According to HSE06-D3(BJ)//r2SCAN+rVV10, the etch step (*O)3Si(NH2) + HF(g) + HF(g) → (*O)2SiF(NH2) + *OH + HF(g) (HF breaking the Si-O back bond, with a second HF as the proton's relay) on α-cristobalite SiO2(101) with 4.9 NH2 per nm² (1.63 nm² cell) (remark: the surface is metastable, as it has a lower form) has a theoretical gap of the thin slab with its surface states (before the step) of 6.05 eV, a highest occupied level of the slab (before the step, relative to vacuum) of -6.70 eV, a lowest unoccupied level of the slab (before the step, relative to vacuum) of -0.64 eV, a theoretical gap of the thin slab with its surface states (after the step, with any gaseous product gone) of 6.00 eV, a highest occupied level of the slab (after the step, with any gaseous product gone, relative to vacuum) of -6.73 eV and a lowest unoccupied level of the slab (after the step, with any gaseous product gone, relative to vacuum) of -0.73 eV.

At the rev-vdW-DF2//r2SCAN+rVV10 level, the reaction Y* + 3 F* + pyridine(g) → Y vacancy + YF3(py)(g) (py = pyridine) at a top Y atom (originally bonded to 3 O and 3 F) on fluorinated bixbyite Y2O3(111) with 3.1 F/nm² (surface unit cell of 1.94 nm²) (remark: not checked against measurements) shows an overall reaction energy per atom removed of 6.44 eV.

At the ωB97X-D3(BJ) level, the insertion reaction WBr5 + GeH2 → W(GeH2Br)Br4 in the gas phase shows a W-Br distance (reacting bond in the first reactant) of 2.39 Å, a W-Br Mayer bond order (reacting bond in the first reactant) of 1.20 and a Hirshfeld charge on the W in the first reactant of 0.39 e.

According to ωB97M-V/SMD//B3LYP-D4 with no outer waters, [Ge(C6H5O3)(OH)3(H2O)] in water (distorted octahedral, singlet, ligand bound by 1 carbonyl O and 1 phenolic O; ligand, in any protonation state: maltolate) has a HOMO energy of -8.889 eV, a LUMO energy (may be a diffuse state) of 0.229 eV, a continuum solvation energy of -113.1 kJ/mol and a dipole moment of 10.43 D.

At the PBEsol ΔSCF on r2SCAN geometries level, an N atom (bonded to 4 Ta at 2.02 to 2.15 Å; 2.7 Å from the defect's centre; 0.4 Å into the electrode from the electrode's outer plane) at interstitial N (1.6 Å into the amorphous HfO2 from the electrode's outer plane) in a stack of a-HfO2 between two TaN(001) contacts (4.8 extra O/nm²) (remark: atoms' shifts narrowly missed their lab check; one small model of the interface; the stack has a lower, rebuilt form; includes a wider rearrangement of the stack) shows a core-level N 1s binding energy (from the Fermi level, calibrated to one measured line) of 396.73 eV, a core-level N 1s binding-energy shift (relative to the mean line inside the electrode without the defect) of -1.57 eV, an initial-state part of the N 1s shift (relative to the mean line inside the electrode without the defect) of -1.79 eV and a final-state (screening) part of the N 1s shift (relative to the mean line inside the electrode without the defect) of 0.22 eV.

According to DFT-r2SCAN, an O atom (bonded to 1 In, 1 Ga and 1 Zn; 2.76 Å from the defect) at interstitial H (charge -1; as H on metal; nearest metals Zn at 1.6 Å, Ga at 1.9 Å, Ga at 3.0 Å, Ga at 3.1 Å and Ga at 3.2 Å) in amorphous In-Ga-Zn oxide (In:Ga:Zn = 1:2:1) (remark: not checked against measurements; a learned potential made the glass; usually not the lowest form at this charge; without the cell's charged background, about 0.2 eV higher per unit of positive charge; with the core hole its sign may differ) has an initial-state O 1s binding-energy shift (relative to its element's mean in the defect-free film) of -0.17 eV and an initial-state O 1s binding-energy shift (relative to the same atom without the defect) of -0.12 eV.

At the r2SCAN+rVV10 level, an O atom (in CO; bonded to C; O-C 1.15 Å) of reacted Cr(CO)6 (split into C4CrO4 (on Rh) and 2 × CO (on Rh)) on clean (111) surface of rhodium (θ = 1.01 nm⁻²) (remark: other products may be lower) shows a height above the adsorbate-free surface's top heavy atom of 3.1 Å.

According to r2SCAN ΔSCF on HSE06 geometries, an Al atom (bonded to 1 F at 1.70 Å and 4 O at 1.82 to 2.03 Å; bonded to the added F; 2.3 Å into the amorphous Al2O3 from the interface) at an As dangling bond (backed by one As, one Ga and one In) with added F (charge -2; at the interface) in a stack of As-terminated In0.5Ga0.5As(001)/Al2O3 heterostructure (remark: atoms' shifts narrowly missed their lab check; one small model of the interface; the alloy is an ordered stand-in; the passivant doesn't stay bonded at the defect; the defect has rebonded away from its first site; the frozen core made Al's shifts 12% off in test molecules) has a core-level Al 2p binding-energy shift (relative to the mean line inside the amorphous Al2O3 without the defect) of -1.10 eV.

According to r2SCAN+rVV10, a freestanding (111)-oriented HfO2 thin film 6 cation layers thick, cut from the ferroelectric orthorhombic Pca2_1 phase (polar axis [001], 1×2 slab with 2 OH⁻ added to the positively poled face and 2 H⁺ to the negatively poled face, 2 Hf replaced by Y and 1 O removed per 90 Å² cell, Y in the outermost cation layer of the positively poled face) (remark: not checked against measurements) has a mean change on doping in the bond vectors of cation layer 1 (counted from the polarization's positive face) of 0.34 Å, a mean change on doping in the bond vectors of cation layer 2 (counted from the polarization's positive face) of 0.07 Å, a mean change on doping in the bond vectors of cation layer 3 (counted from the polarization's positive face) of 0.01 Å, a mean change on doping in the bond vectors of cation layer 4 (counted from the polarization's positive face) of 0.00 Å, a mean change on doping in the bond vectors of cation layer 5 (counted from the polarization's positive face) of 0.00 Å and a mean change on doping in the bond vectors of cation layer 6 (counted from the polarization's positive face) of 0.00 Å.

At the G0W0@ωB97X-D3(BJ)//ωB97X-D3(BJ) level, gaseous Ga(vinyl)2 (name: divinylgallium) (remark: not checked against measurements) shows a binding energy of occupied level 7 (counted from the highest, with levels of like energy grouped) of 12.8 eV, a binding energy of occupied level 8 (counted from the highest, with levels of like energy grouped) of 13.8 eV, a binding energy of occupied level 9 (counted from the highest, with levels of like energy grouped) of 14.5 eV, a binding energy of occupied level 10 (counted from the highest, with levels of like energy grouped) of 15.7 eV, a binding energy of occupied level 11 (counted from the highest, with levels of like energy grouped) of 18.6 eV and a binding energy of occupied level 12 (counted from the highest, with levels of like energy grouped) of 18.9 eV.

According to binary-encounter-Bethe (BEB) theory on G0W0 levels//ωB97X-D3(BJ), gaseous PH2 (name: phosphorus dihydride) (remark: not checked against measurements) has a total electron-impact ionization cross section at 10 eV of 0.0142 Å², a total electron-impact ionization cross section at 12 eV of 0.305 Å², a total electron-impact ionization cross section at 15 eV of 1.08 Å², a total electron-impact ionization cross section at 20 eV of 2.30 Å², a total electron-impact ionization cross section at 30 eV of 3.85 Å² and a total electron-impact ionization cross section at 50 eV of 4.73 Å².

According to DFT-HSE06, missing O atom with F added, near the boundary of amorphous Al2O3 on amorphous SiO2 (in the amorphous SiO2, 1.7 Å away from interface 1) (remark: one site in one model; includes a wider rearrangement of the stack; this method missed its lab check) has a transition level above valence band of amorphous Al2O3 (+1/-1) of 4.67 eV.

According to PBEsol on r2SCAN+rVV10 geometries, a shorted capacitor of wurtzite Al0.67Sc0.33N (0001) between Ru(0001) electrodes (8 cation planes thick, ordered alloy with zigzag chains of the rarer cation, hcp Ru strained to fit the film, abrupt single-domain model, with 2/3 N added for each outermost cation at its top interface, polarized away from the top interface) (remark: not checked against measurements; includes any change in the interface's reconstruction) has an energy change from the stoichiometric interface (relative to N2 at 0 K, uncorrected) of 0.50 eV per N added.

According to RPBE, orthorhombic Lu2Ni2Al (Immm, No. 71) (remark: not checked against measurements) has a ballistic conductance per area (across the (001) plane) of 0.528 ×10¹⁵ S/m², a ballistic conductance per area (across the (100) plane) of 0.676 ×10¹⁵ S/m², a ballistic conductance per area (across the (010) plane) of 0.375 ×10¹⁵ S/m², a ballistic conductance per area (across the (110) plane) of 0.601 ×10¹⁵ S/m², a ballistic conductance per area (across the (101) plane) of 0.688 ×10¹⁵ S/m² and a ballistic conductance per area (across the (011) plane) of 0.426 ×10¹⁵ S/m².

At the DFT-r2SCAN level, the B_Al-Zr_Al associate in wurtzite AlN (charge state +1) shows a Bader charge of N (one atom 3.3 Å from the defect's centre) of -2.39 e, a Bader charge of Al (one atom 3.4 Å from the defect's centre) of 2.40 e, a Bader charge of N (one atom 3.5 Å from the defect's centre) of -2.19 e, a Bader charge of Al (mean over 3 atoms 4.0 Å from the defect's centre) of 2.40 e and a Bader charge of Al (one atom 4.6 Å from the defect's centre) of 2.40 e.

According to ωB97X-D3(BJ), the reactant complex of the gas-phase ligand exchange InH2(CH3) + BH3 → InH3 + BH2CH3 (singlet) has an entropy at 298 K and 1 bar relative to the separated reactants of -142.7 J/(mol K), a In-B distance (additional bond between the two reactants) of 2.40 Å, a In-B Mayer bond order (additional bond between the two reactants) of 0.34, a H-B distance (additional bond between the two reactants) of 1.28 Å, a H-B Mayer bond order (additional bond between the two reactants) of 0.63 and a total Hirshfeld charge on the first reactant's atoms of 0.29 e.